First-principles data

## single Ir adatom on α-cristobalite SiO2(101) with 4.9 Si-CH3 per nm², not reacted with the substrate
r²SCAN+rVV10 results
remark: this method missed its lab check; rests on an intact structure that is metastable against reacting with the surface
binding energy against the free atom (positive if bound): 0.63 eV

## a single Ir adatom on Si(100)-(2×1), with one H on each dimer atom, including any reaction with the surface
r²SCAN+rVV10 results
remark: this method missed its lab check; it reacts with the surface, and a lower structure may well be missing
binding energy against the free atom (positive if bound): 5.78 eV

## a single Bi adatom on bare θ-TaN(0001), ending in Ta, unreacted with the surface
PBEsol results
remark: the same calculation in r2SCAN+rVV10 missed its lab check
binding energy against the free atom (positive if bound): 4.96 eV

## isolated Co adatom on TiN(111) with O adsorbed at full coverage on the would-be N sites of the next layer, not reacted with the substrate
r²SCAN+rVV10 results
remark: this method missed its lab check; an idealized termination
binding energy against the free atom (positive if bound): 2.86 eV

## isolated Rh atom on a single MoS2 layer, not reacted with the substrate
rev-vdW-DF2 results
remark: the same calculation in r2SCAN+rVV10 missed its lab check
binding energy against the free atom (positive if bound): 3.28 eV